DFT results

Ga8C in C2/m | r²SCAN | volume 18.4 Å³ per atom
GdGaO2 in No. 4 | r²SCAN | volume 15.2 Å³ per atom